Rb2PbSe2 in Ibam by r²SCAN => mean electron effective mass 1.20 electron masses
SNF in P-421c, at 1 gigapascals by rev-vdW-DF2 (remark: doubtful: two programs disagree under rev-vdW-DF2) => volume 14 Å³ per atom